First-principles data

Q: What does HSE06 give for a chromium-on-gallium substitution (Cr_Ga) in beta-Ga2O3 (charge 0, spin 3/2, on the Ga site with 6 O at a mean 2.00 Å, about Cs symmetry, nucleus: Ga with 4 O at 1.83 to 1.87 Å, 3.34 Å from the atom with the most spin, mean of 2 alike) (remark: the isotropic part lacks core polarization)?
A: The A_iso(⁶⁹Ga) is 7.61 MHz and the ⁶⁹Ga anisotropic hyperfine parameter b (A∥ = a + 2b) is 0.79 MHz.

Q: What does PBEsol on HSE06 geometries give for a vacancy of N in wurtzite GaN (P63mc) (charge 0, spin 1/2, about Cs symmetry, nucleus: Ga with 3 N at 1.95 to 1.96 Å, with the most spin) (remark: the isotropic part lacks core polarization)?
A: The A_iso(⁶⁹Ga) is 662 MHz and the ⁶⁹Ga anisotropic hyperfine parameter b (A∥ = a + 2b) is 26.4 MHz.

Q: What does DD-PBE0 on HSE06 geometries give for an aluminum–vacancy defect pair (Al_Zn–V_In) in InGaZnO4 (P2/m) (Ga and Zn ordered in rows, charge -1, spin 1/2, on the In site with 6 O at a mean 2.19 Å, about Cs symmetry, nucleus: Ga with 5 O at 1.85 to 2.16 Å, 4.63 Å from the atom with the most spin, mean of 2 alike) (remark: the isotropic part lacks core polarization)?
A: The A_iso(⁶⁹Ga) is -2.76 MHz and the ⁶⁹Ga anisotropic hyperfine parameter b (A∥ = a + 2b) is 0.25 MHz.